Simulation summary

monoclinic Cs2STe2Zn2(110) surface [C2/m, no. 12] (8.2 Å film) was studied in DFT-PBEsol, where its E_vac − E_CBM equals 1.69 eV. Within r²SCAN+rVV10, monoclinic Cr2NbSe6 [C2/m, no. 12] is found to have an electronic DOS in a window of about ±0.4 eV centered on the Fermi energy of 0.367 states/eV per atom, a spin polarisation of the electronic states near the Fermi level of 43.46 % and a max. atomic spin moment ms of 2.851 μB. MgAg2Cu [I4/mmm] was studied in DFT-r2SCAN, where its electronic DOS in a window of about ±0.2 eV centered on the Fermi energy equals 0.277 states/eV per atom and its mean magnitude of the group velocity on the Fermi surface equals 12.95 10⁵ m/s. Within r²SCAN+D3(BJ), trigonal ordered GaTe0.5Se0.5 [P3m1, no. 156] is found to have a unit cell dimension a of 3.920 Å, a cell length c of 16.45 Å, a mass per unit volume of 5.249 g/cc, a mean nearest-neighbour distance of 2.495 Å and an average spacing between neighboring layers of 8.225 Å.